According to r2SCAN+rVV10, glassy HfO$_{2}$–Al$_{2}$O$_{3}$ (68.4 mol% HfO$_{2}$, 31.6 mol% Al$_{2}$O$_{3}$) (remark: a learned potential made the glass) has a mass density ρ_m of 7.002 g/cm3, a tensile modulus of 158 GPa, an average coordination number of the cations of 5.61, an average bond length of 1.989 Å and an energy of formation from the elements of -3.51 eV/atom.
According to r2SCAN+rVV10, amorphous Si26Sb5Te51Se18 (remark: a learned potential made the glass) has a mass density ρ_m of 4.383 g/cm3, a tensile modulus of 14.9 GPa, an average coordination number of 2.59, an average bond length of 2.526 Å and an energy of formation from the elements of -0.0871 eV/atom.
At the r2SCAN+rVV10 level, non-crystalline Si35.3Al3.5O31.8N29.4 (remark: a learned potential made the glass) shows a mass density ρ_m of 2.746 g/cm3, a tensile modulus of 159 GPa, an average coordination number of the cations of 4.00, an average bond length of 1.703 Å and an energy of formation from the elements of -1.96 eV/atom.
At the a learned potential level, non-crystalline germanium-arsenic-sulfur (19 at.% Ge, 20 at.% As and 61 at.% S) shows a ρ_mass of 2.772 g/cm3, a total atomic number density of 34.53 atoms/nm³ and an average coordination number of 2.588.
At the r2SCAN+rVV10 level, non-crystalline Si24.9Al7.6Zr2.1O65.4 (remark: a learned potential made the glass) shows a mass density ρ_m of 2.528 g/cm3, a tensile modulus of 72.6 GPa, an average coordination number of the cations of 4.13, an average bond length of 1.692 Å and an energy of formation from the elements of -3.02 eV/atom.
According to r2SCAN+rVV10, non-crystalline Al18.5Si18.5O59.2N3.8 (remark: a learned potential made the glass) has a mass density ρ_m of 2.715 g/cm3, a tensile modulus of 109 GPa, an average coordination number of the cations of 4.21, an average bond length of 1.727 Å and an energy of formation from the elements of -2.91 eV/atom.
At the r2SCAN+rVV10 level, amorphous Ge40S45Te10Se5 (remark: a learned potential made the glass) shows a mass density ρ_m of 3.683 g/cm3, a tensile modulus of 23.5 GPa, an average coordination number of 2.75, an average bond length of 2.349 Å and an energy of formation from the elements of -0.187 eV/atom.
At the r²SCAN level, amorphous cobalt-iron-boron (44 at.% Co, 44 at.% Fe and 12 at.% B) (remark: a learned potential made the glass) shows a mass density ρ_m of 7.995 g/cm3, an average coordination number of 12.4, an average bond length of 2.487 Å and an energy of formation from the elements of 0.0413 eV/atom.
At the a learned potential level, non-crystalline germanium-silicon-arsenic-tellurium (11.5 at.% Ge, 13 at.% Si, 24 at.% As and 51.5 at.% Te) shows a ρ_mass of 4.847 g/cm3, a total atomic number density of 30.50 atoms/nm³ and an average coordination number of 2.778.
According to r2SCAN+rVV10, non-crystalline Zn33.9Ge10.7O55.4 (remark: a learned potential made the glass) has a mass density ρ_m of 5.185 g/cm3, a tensile modulus of 84.8 GPa, an average coordination number of the cations of 4.20, an average bond length of 1.932 Å and an energy of formation from the elements of -1.64 eV/atom.
At the a learned potential level, amorphous Ge19Ga13Se68 shows a ρ_mass of 4.224 g/cm3, a total atomic number density of 33.22 atoms/nm³ and an average coordination number of 2.723.
According to r2SCAN+rVV10, amorphous Hf62Al38 oxynitride with 22% N (remark: a learned potential made the glass) has a mass density ρ_m of 7.693 g/cm3, a tensile modulus of 163 GPa, an average coordination number of the cations of 5.43, an average bond length of 2.027 Å and an energy of formation from the elements of -3.07 eV/atom.
At the r2SCAN+rVV10 level, non-crystalline Hf20.8La15.1O64.2 (remark: a learned potential made the glass) shows a mass density ρ_m of 8.027 g/cm3, a tensile modulus of 109 GPa, an average coordination number of the cations of 6.63, an average bond length of 2.285 Å and an energy of formation from the elements of -3.76 eV/atom.
According to r2SCAN+rVV10, non-crystalline silicon-arsenic-selenium (11 at.% Si, 6 at.% As and 83 at.% Se) (remark: a learned potential made the glass) has a mass density ρ_m of 3.917 g/cm3, a tensile modulus of 11.9 GPa, an average coordination number of 2.28, an average bond length of 2.343 Å and an energy of formation from the elements of -0.0973 eV/atom.
At the r²SCAN level, amorphous Fe66Co22B12 (remark: a learned potential made the glass) shows a mass density ρ_m of 7.729 g/cm3, an average coordination number of 12.6, an average bond length of 2.505 Å and an energy of formation from the elements of 0.0414 eV/atom.
At the r2SCAN+rVV10 level, non-crystalline germanium-silicon-tellurium-selenium (12 at.% Ge, 15 at.% Si, 38 at.% Te and 35 at.% Se) (remark: a learned potential made the glass) shows a mass density ρ_m of 4.420 g/cm3, a tensile modulus of 14.3 GPa, an average coordination number of 2.57, an average bond length of 2.479 Å and an energy of formation from the elements of -0.151 eV/atom.